Within r2SCAN, 4 atomic planes of hcp Ru(0001) sandwiched between Os$_{2}$Al$_{3}$-type Ru$_{2}$Al$_{3}$(110) electrodes (stack listed bottom to top, 3:15:3 surface unit cells, maximum strain 2.3%, twist between close-packed rows of successive crystals 25° then 25°) (remark: this method missed its lab check; an idealized interface) is found to have a work of adhesion (between the lower Ru2Al3 and the Ru) of 4.01 J/m². the hcp Ru(0001) / AlNi-terminated Cmmm Ni5Al3(001) junction (listed from the bottom up, matched at 15:4 surface cells, strained by up to 2.7%, each crystal's close-packed rows turned from the last one's by 14°) was studied in RPBE (remark: the same calculation in r2SCAN missed its lab check; an idealized interface), where its work of adhesion (between the lower Ru and the upper Ni5Al3) equals 3.40 J/m².